{"formula": "ZrHfPtSe₆", "sg": "R3, No. 146", "xc": "rev-vdW-DF2", "directionally averaged hole effective mass (harmonic mean) [m₀]": 0.299}
{"formula": "ordered Ge₀.₅Si₀.₅O₂", "sg": "P321, No. 150", "case": "9 GPa", "xc": "PBEsol", "directionally averaged hole effective mass (harmonic mean) [m₀]": 1.634}
{"formula": "KLaSn₂O₆", "sg": "P4/mmm, No. 123", "xc": "r2SCAN+rVV10", "remark": "doubtful", "directionally averaged hole effective mass (harmonic mean) [m₀]": 2.018}
{"formula": "paraelectric SbSI", "sg": "Pnma", "xc": "LDA", "remark": "doubtful", "directionally averaged hole effective mass (harmonic mean) [m₀]": 0.635}
{"formula": "ZrSn₃S₂Se₆", "sg": "P3m1, No. 156", "xc": "PBE+D3(BJ)", "directionally averaged hole effective mass (harmonic mean) [m₀]": 0.570}
{"formula": "Cd₂ZnSeTe₂", "sg": "Imm2, No. 44", "xc": "PBEsol", "directionally averaged hole effective mass (harmonic mean) [m₀]": 0.133}
{"formula": "NiO (nickel monoxide)", "sg": "R3̄m, No. 166", "case": "+1% [112̄0] uniaxial strain", "xc": "PBEsol", "remark": "doubtful", "directionally averaged hole effective mass (harmonic mean) [m₀]": 0.976, "experimental value": "unstrained NiO (rocksalt, Fm-3m): hole mass = 6 m_e"}
{"formula": "W2Mo2SeTe7", "sg": "P3m1", "xc": "GLLB-SC", "remark": "doubtful", "directionally averaged hole effective mass (harmonic mean) [m₀]": 0.651}
{"formula": "SnGe2O6", "sg": "C222", "xc": "LDA", "remark": "doubtful", "directionally averaged hole effective mass (harmonic mean) [m₀]": 3.590}
{"formula": "thortveitite-type manganous pyrophosphate", "case": "3 GPa", "xc": "PBE", "directionally averaged hole effective mass (harmonic mean) [m₀]": 1.535, "largest atomic spin magnetic moment [μB]": 4.526}
{"formula": "Sb₂Se₃ (antimony(III) selenide)", "sg": "Pnma, No. 62", "case": "+2% biaxial strain parallel to (100)", "xc": "LDA", "directionally averaged hole effective mass (harmonic mean) [m₀]": 0.402, "strain energy per atom [meV/atom]": 5.116, "average in-plane stress (tensile positive) [GPa]": 1.527}
{"formula": "HfWO₅", "sg": "I4mm, No. 107", "xc": "PBE", "remark": "doubtful", "directionally averaged hole effective mass (harmonic mean) [m₀]": 1.639}
{"formula": "ordered W₀.₅Mo₀.₅SSe", "sg": "P6̄m2, No. 187", "xc": "PBEsol", "directionally averaged hole effective mass (harmonic mean) [m₀]": 0.746}
{"formula": "In₅BP₆", "sg": "Cm, No. 8", "xc": "r2SCAN", "directionally averaged hole effective mass (harmonic mean) [m₀]": 0.206}
{"formula": "cubic perovskite potassium cadmium trifluoride", "xc": "r2SCAN+D4", "remark": "doubtful", "directionally averaged hole effective mass (harmonic mean) [m₀]": 1.012}
{"formula": "PbAl₂SnO₆", "sg": "I4̄2m, No. 121", "xc": "PBEsol", "remark": "doubtful", "directionally averaged hole effective mass (harmonic mean) [m₀]": 0.754}
{"formula": "KAsO₂ (potassium metaarsenite)", "sg": "R3̄m, No. 166", "xc": "rev-vdW-DF2", "directionally averaged hole effective mass (harmonic mean) [m₀]": 1.911}
{"formula": "ordered Ba₀.₅Ca₀.₅TiO₃", "sg": "Amm2, No. 38", "xc": "WC", "directionally averaged hole effective mass (harmonic mean) [m₀]": 1.252}
{"formula": "Al₃PAs₂", "sg": "Cm, No. 8", "xc": "r2SCAN", "directionally averaged hole effective mass (harmonic mean) [m₀]": 0.298}
{"formula": "ordered W₀.₇₅Mo₀.₂₅SeTe₀.₇₅S₀.₂₅", "sg": "Pm, No. 6", "xc": "PBE+D3(BJ)", "directionally averaged hole effective mass (harmonic mean) [m₀]": 1.112}
{"formula": "CsKMgS₂", "sg": "P4̄m2, No. 115", "xc": "PBEsol+SOC", "remark": "doubtful", "directionally averaged hole effective mass (harmonic mean) [m₀]": 2.495}
{"formula": "CsGeI₂Br", "sg": "Pmmm, No. 47", "case": "+2% strain along [100], no Poisson relaxation", "xc": "GLLB-SC", "directionally averaged hole effective mass (harmonic mean) [m₀]": 0.425}
{"formula": "NaN₃ (sodium azide)", "sg": "C2/m, No. 12", "xc": "rev-vdW-DF2", "directionally averaged hole effective mass (harmonic mean) [m₀]": 2.318}
{"formula": "YSb₅O₁₂", "sg": "R3̄m, No. 166", "xc": "PBEsol", "directionally averaged hole effective mass (harmonic mean) [m₀]": 1.401}
{"formula": "CsAu", "sg": "Pm-3m", "case": "-2.25% uniaxial strain along [111], other dimensions held", "xc": "PBEsol", "directionally averaged hole effective mass (harmonic mean) [m₀]": 0.096}
{"formula": "ScAgBr₄", "sg": "P2/m, No. 10", "xc": "r2SCAN+rVV10", "directionally averaged hole effective mass (harmonic mean) [m₀]": 1.048}
{"formula": "ordered Mg₀.₄Zn₀.₆O", "sg": "R3m, No. 160", "case": "-2% [0001] uniaxial strain", "xc": "PBE", "directionally averaged hole effective mass (harmonic mean) [m₀]": 0.821, "strain energy per atom [meV/atom]": 2.946, "axial stress under uniaxial loading (tensile positive) [GPa]": -3.449}
{"formula": "ordered Ge₁.₅Sn₁.₅N₄", "sg": "P6̄, No. 174", "xc": "r2SCAN", "remark": "doubtful", "directionally averaged hole effective mass (harmonic mean) [m₀]": 1.739}
{"formula": "Ba₂SrSn₃O₉", "sg": "Cmmm, No. 65", "xc": "PBE", "remark": "doubtful", "directionally averaged hole effective mass (harmonic mean) [m₀]": 1.020}
{"formula": "Rb₂CsScF₆", "sg": "I4/m, No. 87", "case": "under biaxial strain of +2.4% in the (110) plane, other dimensions fixed", "xc": "r2SCAN", "remark": "doubtful", "directionally averaged hole effective mass (harmonic mean) [m₀]": 4.441}
{"formula": "ordered In₀.₅Al₀.₅N", "sg": "P3m1, No. 156", "case": "under biaxial strain of +1% in the (0001) plane, other dimensions fixed", "xc": "RPBE+D3", "directionally averaged hole effective mass (harmonic mean) [m₀]": 0.428}
{"formula": "ordered Ba₀.₅Sr₀.₅Zr₀.₅Ti₀.₅O₃", "sg": "Pmm2, No. 25", "case": "+4.5% biaxial strain parallel to (001)", "xc": "rSCAN", "directionally averaged hole effective mass (harmonic mean) [m₀]": 1.494}